Computed values

Within r2SCAN, against HSE06's band edges, a Ga self-interstitial in Ga3Sr3SbSi2O14 (P321) is found to have a defect's deepest level, from the nearer band edge of 2.41 eV.